rev-vdW-DF2 gives an ordered monolayer of the phosphonic acid C18H39O3P (R-PO(OH)2 → RPO3H* + ½ H2, R = octadecyl) on Co(0001) (clean surface) (3.17 molecules/nm², 1 per cell) a number of gauche dihedrals in the tail chains of 0 per cell, an average number of bonds anchoring the adsorbate to the surface of 2 per molecule and an average O(molecule)–Co(surface) bond distance of 1.99 Å.
r²SCAN gives a calcium atom occupying a molybdenum lattice site in cubic Mo3Al [Pm-3n, no. 223] (remark: not checked against measurements) a dissolution energy of Ca with elemental bulk Ca and Mo as reference states of 3.46 eV.
r2SCAN+rVV10 gives the reaction Si(CH3COO)4* + 4 H* (on O) → Si vacancy holding 4 H + Si(CH3COO)4(g) at a top Si atom (originally bonded to 4 O) on amorphous SiO2 with 1.4 free OH per nm² (1.45 nm² cell) (remark: not checked against measurements; a state may be metastable; another Si also takes a fifth neighbour, which the equation doesn't show; one patch of a glass that a learned potential made; the site is in a strained three-membered ring; the surface is metastable, as it has a lower form) an E_des of the etch product of 2.31 eV.
HSE06 on r2SCAN geometries gives an O atom (bonded to 1 In and 2 Ga; 3.75 Å from the defect) at interstitial H (charge -1; as a hydroxyl; nearest metals Ga at 2.5 Å, Zn at 2.5 Å, Ga at 2.5 Å, Ga at 2.5 Å and Ga at 2.7 Å) in amorphous In-Ga-Zn oxide (In:Ga:Zn = 1:4:1) (remark: such values missed their lab check; a learned potential made the glass; metals trap two of the electrons, and in HSE06 such forms are almost never as stable as charge +1; includes a lasting rearrangement of the glass) a ¹⁷O quadrupole coupling constant (C_Q) of 6.15 MHz.
r2SCAN with semicore states predicts that an O atom (bonded to 2 Ga and 1 Zn at 1.81 to 1.99 Å) (the higher in coupling of 2 such) in amorphous ternary oxide containing gallium and zinc in a mole ratio of 2 to 1 (sample 6, generated by quenching, no defect introduced) (remark: such values missed their lab check; a learned potential made the glass; the sign means little, as η is near 1) has a ¹⁷O quadrupole coupling constant (C_Q) of 4.33 MHz.
r2SCAN+rVV10 predicts that a shorted metal-ferroelectric-metal structure of Pca2_1 Hf0.5Zr0.5O2(111) with Ru(0001) as top and bottom electrodes (6 cation planes thick, ordered alloy, hcp Ru strained to fit the film, abrupt single-domain model, polarization counted from cubic fluorite, with Nb in place of the metal of the electrode's first plane at its top interface, polarized toward the top interface, at the interface that the polarization points toward) (remark: not checked against measurements; the film became distorted at an interface) has an interplanar distance from the film's interfacial cation layer to the nearest electrode plane of 2.74 Å, a buckling of the first electrode layer of 0.54 Å, a Bader charge summed over the near half of the electrode, per interface area of 2.10 e/nm², an average atoms-in-molecules (AIM) charge q(O) of the film's outermost oxygen of -1.37 e and a furthest extent of the film's oxygen beyond its last cation layer towards the electrode of 1.24 Å.
rev-vdW-DF2 on r2SCAN+rVV10 geometries predicts that one triplet O2 molecule in MgAl2O4 in the amorphous state (most stable site in a single supercell, center 2.6 Å from the nearest unperturbed host atom, shortest guest–host distance d(O–Mg) = 2.45 Å) (remark: not checked against measurements; a learned potential made the glass; the search can miss sites where the gas takes an electron or reacts) has a binding energy of the dissolved species in the host (free gas as zero, negative if bound) of 0.48 eV.
transition-state theory on RPBE with r2SCAN+rVV10's prefactor gives a single Hf adatom at an A step (with a square microfacet) of Re(0001) (remark: the same calculation in r2SCAN+rVV10 missed its lab check on barriers; the prefactor is assumed, and may be tenfold off) an exchange rate per path for step descent at 25 °C of 0.059 s⁻¹, an exchange rate per path for step descent at 100 °C of 29 s⁻¹, an exchange rate per path for step descent at 250 °C of 34000 s⁻¹ and an exchange rate per path for step descent at 400 °C of 1.7e+06 s⁻¹.
r2SCAN+rVV10 on rev-vdW-DF2 geometries predicts that an ordered monolayer of the amine C8H19N (R-NH2 → RNH2*, R = octyl) on clean RuO2(110) (5.1 molecules/nm², 2 per cell) (remark: not checked against measurements; r2SCAN+rVV10's magnetism here may be an artefact) has a bare-surface work function Φ_0 of 5.61 eV.
HSE06 on r2SCAN geometries gives an In atom (bonded to 5 O; to 6 O without the defect; 2.27 Å from the defect) at an O vacancy (charge +2; the missing O was bonded to 2 In and 1 Ga; nearest metals In at 1.9 Å, In at 2.3 Å, Ga at 2.6 Å, Ga at 3.1 Å and In at 3.2 Å) in amorphous ternary oxide containing indium and gallium in a mole ratio of 1 to 1 (remark: such values missed their lab check, which had only other elements; a learned potential made the glass) a C_Q(¹¹⁵In) of -307 MHz.
r2SCAN with HSE06 band edges predicts that a silver atom occupying a tantalum lattice site in orthorhombic tritantalum pentanitride (Ta3N5) [Cmcm, no. 63] (8f Wyckoff site, 6 N neighbours, mean distance 2.09 Å) (remark: such peaks were too low in GaN) has a free-to-bound emission peak (radiative electron capture, initial q = -1) of 0.90 eV.
a mean-field microkinetic model on r2SCAN+rVV10//rev-vdW-DF2 (worse than guessing on published processes) gives the Ir(acac)(CO)2/N2H4 thermal ALD process for Ir on Ir(100) (doses: 10 Pa for 2 s then 100 Pa for 10 s, with 5 s purges, acac: acetylacetonate) (remark: this model missed its lab check; the model has no sink for the precursor's carbon, so any that stays limits growth; no growth of Ir; that may be false, as this functional puts deposition too far uphill) a net growth per cycle (GPC) of Ir at 300 °C of 0.041 atoms/nm².
RPBE//rev-vdW-DF2 predicts that AlHCl2 adsorbed on Al-terminated NiAl(100) (remark: the same calculation in rev-vdW-DF2 missed its lab check on binding energies) has a harmonic free energy of adsorption at 10 Pa and 200 °C of -0.48 eV, a harmonic free energy of adsorption at 10 Pa and 300 °C of -0.23 eV and a harmonic free energy of adsorption at 10 Pa and 400 °C of 0.03 eV.
r2SCAN on r2SCAN+rVV10 geometries predicts that a vacuum-separated HfO2 (112) slab containing 8 cation planes and constructed from the tetragonal structure (space group P42/nmc) (3 adsorbed HF per face per 36 Å² surface unit cell, indices based on a 3.6 × 3.6 × 5.2 Å unit cell) (remark: not checked against measurements; the bare film is only metastable; it may have no barrier to the lower form; only metastable) has a total-energy change on adsorption per HF added to the pristine slab (negative if stabilizing) of -2.200 eV.
HSE predicts that a gallium atom occupying an aluminum lattice site adjacent to a zinc atom occupying an aluminum lattice site in alpha-aluminium oxide (charge +1, spin 1, about C1 symmetry, nucleus: Al with 6 O at 1.83 to 1.99 Å, 1.89 Å from the atom with the most spin) (remark: HSE06, which gave the structure, may spread the hole too far; the isotropic part lacks core polarization) has a principal ²⁷Al hyperfine coupling of smallest magnitude of -10.4 MHz, an aluminum-27 A-tensor principal value ranked second by magnitude of -12.0 MHz and a largest-magnitude principal value of the ²⁷Al hyperfine tensor of -12.3 MHz.
PBEsol on r2SCAN+rVV10 geometries gives a shorted capacitor of polar (Pca21) HfO2 (001) between Mo(110) electrodes (8 cation planes thick, bcc Mo strained to fit the film, abrupt single-domain model, polarization counted from cubic fluorite, with 1/2 O added and 1/2 H added for each outermost cation at its top interface, polarized away from the top interface) (remark: not checked against measurements) an out-of-plane electric field E_z inside the film (negative if antiparallel to P) of 2.5 MV/cm.
RPBE//rev-vdW-DF2 predicts that the reaction CCHCHC* → CHCHC* + C* on Ru(0001) precovered with 9.8 O per nm² (1.02 nm² cell) (remark: not checked against measurements) has an energy of reaction with all species adsorbed separately of 1.59 eV.
PBEsol on HSE06 geometries gives Si on La's site next to a vacancy of La in hexagonal La2O3 [P-3m1] (charge -1, spin 1/2, about C1 symmetry, nucleus: Si with 4 O at 1.63 to 1.68 Å and 1 La at 3.25 Å, part of the defect, 3.85 Å from the atom with the most spin) (remark: this charge is never the stable one; the isotropic part lacks core polarization) a ²⁹Si isotropic hyperfine coupling constant of 0.33 MHz and an axial component b of the ²⁹Si hyperfine tensor (A∥ = a + 2b) of -0.22 MHz.
harmonic transition-state theory on r2SCAN+rVV10//rev-vdW-DF2 gives BH3* + F* -> BH2* + HF* on Pt (111) (remark: the same calculation in rev-vdW-DF2 missed its lab check on barriers; only an estimate, as no saddle converged) a common logarithm of the rate constant of the back reaction in s⁻¹ per site, at 300 °C and unit coverages of 6.5.
HSE predicts that an O vacancy with added H and F near the interface of monoclinic HfO2(001) on amorphous SiO2 (0.2 Å from interface 1, on the monoclinic HfO2 side) (remark: one site in one model; the defect moves or rebonds away from this site; includes a wider rearrangement of the stack; not checked against measurements) has a binding energy (positive if bound) w.r.t. free H and F atoms, total charge +2 before and after of 6.00 eV, a binding energy (positive if bound) relative to a free H atom and a free F atom (Fermi level at the VBM of monoclinic HfO2) of 6.00 eV and a binding energy (positive if bound) relative to a free H atom and a free F atom (Fermi level at mid-gap of monoclinic HfO2) of 6.00 eV.
harmonic transition-state theory on RPBE//rev-vdW-DF2 predicts that the reaction CH3Br* → CH3* + Br* on Sc/Si-terminated ScSi(010) (axes c < a < b) has a common logarithm of the rate constant of the back reaction in s⁻¹ per site, at 300 °C and unit coverages of -9.8 and a log10 of the reaction probability per gas-surface collision at 300 °C of -0.7.
GGA-PBEsol gives the band of the Mo-O stretch of O bonded to Cu and Mo (one mode per cell) at the reacting site after the step MoO2Cl2 → MoO2Cl* + Cl* on bare (100)-oriented Cu (1.0 nm² supercell) (remark: such values missed their lab check in r2SCAN+rVV10; the product may have lower forms) a vibrational frequency in the harmonic approximation of 844 cm^-1.
HSE06 on r2SCAN geometries gives SiGe (space group F-43m) doped with O to 1.5×10²¹ cm⁻³ (6.25% substitution of Ge) (ordered alloy, periodic array of neutral dopants, at the undoped r2SCAN lattice, site symmetry mm2, no spin-orbit coupling) (remark: not checked against measurements; the host is distorted throughout the cell; the valence band edge is ill-defined) a theoretical mean energy of the in-gap impurity band above the valence band maximum of 0.79 eV, a theoretical energy of the in-gap impurity band bottom with respect to the valence band edge of 0.59 eV, a theoretical maximum energy of the in-gap impurity band (IB), referenced to E_v of 1.11 eV, a fractional occupancy f of the in-gap impurity band of 0.0 %, an O-projected weight of the in-gap impurity band of 1 % and a degree of localisation of the in-gap impurity band on the atoms neighbouring O of 42 %.
r2SCAN+rVV10 predicts that an orthorhombic (Pca2_1) ZrO2(001) ferroelectric capacitor with Ti-terminated TiN(111) electrodes at zero bias (8 cation layers, rock-salt TiN strained to match the film, abrupt interfaces, single domain, polarization referenced to cubic fluorite) (remark: the same calculation in HSE06 missed its lab check; a band edge is near the Fermi level in r2SCAN+rVV10, so carriers may spill into the film; electrons in the film probably pin an interface's barrier) has an electron Schottky barrier height with polarization pointing toward the interface of 0.26 eV.